First-principles data

With PBEsol, we obtain for BaSrScTaO₆ (Cm, no. 8) an energy of formation of -3.29 eV per atom. With PBEsol, we obtain for ordered Ba₀.₅Sr₀.₅Mg (P4/mmm, no. 123) an energy of formation of -0.06 eV per atom. With LDA, we obtain for La₂PdZnAs₂O₂ (P-4m2, no. 115) (remark: doubtful: it includes the strain energy of another functional's geometry) an energy of formation of -2.00 eV per atom. Calculations on AuPSe4 (P-1) with rVV10 yield an energy of formation of 0.01 eV per atom. With SevenNet-0 (machine-learned potential), we obtain for V3Cr4W5 (Imm2) an energy of formation of -0.17 eV per atom. Calculations on Ba₄Li₃AgP₄ (barium lithium silver phosphide) (Imm2, no. 44) with r²SCAN+rVV10 yield an energy of formation of -1.06 eV per atom. Calculations on SrTiF6 (R-3m) with PET-MAD-S 1.6 (machine-learned potential) yield an energy of formation of -3.95 eV per atom. With PET-OMAD-S (machine-learned potential), we obtain for Sc₂SiS (R-3m, no. 166) an energy of formation of -1.36 eV per atom. Calculations on intermetallic Ba₂Sr₂Pd (P4/mmm, no. 123) with LDA (remark: doubtful: the cell isn't fully relaxed) yield an energy of formation of -0.17 eV per atom. With WC, we obtain for Nb₄CN₃ (Cmm2, no. 35) (remark: doubtful: it includes the strain energy of another functional's geometry) an energy of formation of -1.26 eV per atom. Calculations on Hf₃S₂Se₃Te (Cm, no. 8) with optB88-vdW (remark: doubtful: it includes the strain energy of another functional's geometry) yield an energy of formation of -1.24 eV per atom. With r2SCAN, we obtain for intermetallic TaPt (P4/mmm, no. 123) an energy of formation of -0.69 eV per atom.